* monoclinic HfO2 (space group P21/c), N on O's site next to a vacancy of O, on the O site with 4 Hf neighbours at a mean 2.20 Å and the O site with 3 Hf neighbours at a mean 2.08 Å, net spin 1 μB at charge 0 and 0 μB at charge -1, in a metastable form at charge -1: HSE06 + one-dimensional multiphonon theory (remark: such values missed their lab check badly, and real capture can be far faster) electron capture cross section by direct multiphonon emission at 300 K for the defect in charge state 0 3.6e-16 cm², electron capture cross section by direct multiphonon emission at 150 K for the defect in charge state 0 4.5e-16 cm², electron capture cross section by direct multiphonon emission at 450 K for the defect in charge state 0 3e-16 cm², electron trapping coefficient at 300 K via direct multiphonon emission, trap charge state 0 prior to capture 3.3e-09 cm³/s, thermal activation energy of σn near 300 K, electron capture at q = 0 -0.01 eV